Simulation summary

* rhombohedral CrCl3 in R-3, 2D slab, 1L: LDA largest local magnetic moment (spin contribution) 2.876 μB
* (100)-oriented ThCr2Si2-type ScCo2Si2 surface, 7.5 Å slab: PET-OMat-S (machine-learned potential) surface energy 2.25 J/m²
* Hf3TaC2N2 in R-3m, substitutional Ti on the Hf site (TiHf) (next to 6 N), substituted fraction x = 1/12: SevenNet-l3i5 (machine-learned potential) ΔE_sub 0.26 eV
* TiRuNiAl in P4mm: PET-OMat-S (machine-learned potential) bulk elastic modulus 178 GPa
* Hf2TiS3Se3 in P3m1, Bi substituting for S (site 3 of 3), 1 in 12: PBE+D3(BJ) (remark: doubtful: the moment doesn't fit the electron count, so bands are partly filled on this k-mesh) theoretical E_LUMO − E_HOMO 0.000 eV
* lithium titanium tungsten oxide (Li2TiWO6) in R3: PBE theoretical largest gap near E_F 2.990 eV, theoretical E_LUMO − E_HOMO 2.990 eV
* alpha-BeCl2, neutral Be self-interstitial (Be_i), 30-atom host supercell: HSE06@PBE theoretical largest gap near E_F 5.137 eV, theoretical E_LUMO − E_HOMO 5.137 eV
* Ga2Al2PAs3 in P1, neutral Ga-on-As antisite defect (GaAs) (site 3 of 3), 32-atom host supercell: PBEsol largest local magnetic moment (spin contribution) 0.009 μB
* Sn3SSe5, 2D slab: vdW-DF2 (remark: doubtful) IP 6.25 eV
* lithium iron arsenide (LiFeAs) in P4/nmm, (100) surface plane, 5.7 Å slab: PBE density of states within about 0.2 eV of the Fermi energy 0.615 states/eV per atom, spin polarization near E_F -20.88 %, largest local magnetic moment (spin contribution) 1.775 μB
* (10-10)-oriented Fe2P-type Pt2Ge surface, 11.9 Å slab: PBE ⟨d_NN⟩ 2.501 Å, distance between the top and bottom atomic planes of the slab 10.13 Å, shortest interatomic distance d_min 2.392 Å
* Ni-Cu-Al compound Ni4CuAl5 in P4/m, neutral Al-on-Ni antisite defect (AlNi), 30-atom host supercell: LDA density of states within about 0.4 eV of the Fermi energy 0.281 states/eV per atom
* rutile-type RuO2, substitutional Ir on the Ru site (IrRu), substituted fraction x = 1/8: PBEsol a-axis length 4.466 Å, c-axis length 3.106 Å, mean dopant–neighbour distance over the 6 closest atoms 1.979 Å, ΔV/V (per-atom volumes) 0.372 %
* GeSi2N4 in P21/m, (010) surface, 5.9 Å film: LDA (remark: doubtful: it includes the strain energy of another functional's geometry) surface energy 2.71 J/m²
* tin zinc selenide (SnZnSe2) in R3m: LDA (remark: doubtful: the gap is so narrow that the bands may be inverted) effective mass of electrons 0.30 m₀
* LaFeSi in P4/nmm, (101) surface, 10.5 Å film: PBE (remark: doubtful: it includes the strain energy of another functional's geometry) surface energy 1.33 J/m²
* WMo3Te8 in Pm: PBE+D3(BJ) density of states within about 0.4 eV of the Fermi energy 0.352 states/eV per atom
* calcium silicide (CaSi2), thin (11-20)-oriented layer, t ≈ 10 Å, outermost Ca atoms replaced with Ba: PBE work function φ 2.98 eV
* Hf-Ni-Cu compound Hf2NiCu in Amm2, (010) surface plane, 8.1 Å slab: optB88-vdW density of states within about 0.2 eV of the Fermi energy 0.970 states/eV per atom
* (10-10)-oriented WZ InP surface, 14.6 Å slab: LDA surface energy 0.71 J/m² [lab value: InP (F-43m): surface energy = 0.86 J/m² ((110) face, fracture surface energy)]
* BiSbSe3 in R3m, 2D slab, 3-layer slab: PBE+D3(BJ) (remark: doubtful) EA 5.09 eV
* Mo2SeS3, 2D slab: PBE IP 5.75 eV
* CdI2-type PtSe2, 2D slab, 1L: PBE IP 5.65 eV
* indium gallium oxide (InGaO3) in R-3, (0001) surface plane, 14.0 Å slab: LDA ⟨d_NN⟩ 1.969 Å, distance between the top and bottom atomic planes of the slab 11.97 Å, shortest interatomic distance d_min 1.903 Å